Calculated properties

When I adatom on Ir(111) precovered with 11.6 F atoms per nm² (lateral cell area: 1.03 nm²) is calculated with rev-vdW-DF2, the closest I(ads)–Ir(surf) contact is 2.68 Å.